second intermediate of Sn-O bond breaking in the aqueous etching of SnO₂ by H₃PO₄ (modeled with the Sn(OH)₃-OSn(OH)₃ cluster), 1 further explicit water, etchant at 1 mol/L, a path on which the metal first binds the new group; at this point: with the bond whole and a new group other than water on the metal by B3LYP-D4/C-PCM -> Sn-O distance (bond to the leaving group) 2.175 Å